LaY$_6$LuSi$_8$ (Cm) / DFT (r2SCAN) / mass per unit volume: 5.021 g/cm^3 / mean nearest-neighbour distance: 2.714 Å / unit cell dimension a: 8.619 Å / b-axis lattice constant: 12.64 Å / unit-cell edge length c: 6.860 Å / lattice angle β of the conventional cell: 108.4 deg